{"formula": "MnAl2Sb2(PO4)6", "sg": "R-3", "xc": "r²SCAN+U", "electron effective mass mn* (density of states) [m_e]": 0.77, "Nc at 300 K [cm^-3]": 1.7e+19, "energy difference from the first conduction band to the next with the same spin [eV]": 0.41, "energy of the opposite-spin conduction band minimum above the CBM [eV]": 0.03, "mh [m_e]": 6.6, "hole density-of-states effective mass [m_e]": 7.3}
{"formula": "SrYBi2", "sg": "R-3m", "xc": "r²SCAN+rVV10", "worst-axis resistivity scaling figure of merit ρ0 × λ [×10⁻¹⁶ Ω m²]": 43.9}
{"formula": "Y2H4Se", "sg": "R-3m", "xc": "HSE06", "calculated energy band gap [eV]": 1.9}
{"formula": "YAgAl2", "sg": "R-3m", "xc": "r2SCAN", "C11 [GPa]": 161, "C12 [GPa]": 53.4, "C13 [GPa]": 54.1, "C33 [GPa]": 177, "C44 [GPa]": 51.0, "C14 [GPa]": -6.0}
{"formula": "Ca2Pt2Bi", "sg": "C2/c", "xc": "r2SCAN", "lightness (L*)": 74, "CIELAB a*": -3, "b*": 4, "C*ab": 5}
{"formula": "NiZn4", "sg": "I4/m", "xc": "r2SCAN", "ε2 at 3 eV excluding the intraband (Drude) term": 16, "ε2 at 5 eV excluding the intraband (Drude) term": 6.3}
{"formula": "half-Heusler NbRuSb", "sg": "F-43m", "xc": "r2SCAN", "calculated minimum direct band gap [eV]": 1.77, "calculated band gap in the presence of spin-orbit coupling [eV]": 0.55}
{"formula": "Na3Cr2VO6", "sg": "C2/m", "xc": "r²SCAN+U shifted to the HSE06 gap", "direct absorption onset at α = 1 μm⁻¹ [eV]": 3.19, "calculated energy difference ΔE (absorption onset minus band gap) [eV]": 0.37, "direct absorption onset at α = 10 μm⁻¹ [eV]": 4.84, "α_dir(589 nm) [per μm]": 0.00, "η_max of an ideal 0.5 μm thick solar cell (direct transitions only) [%]": 0.9}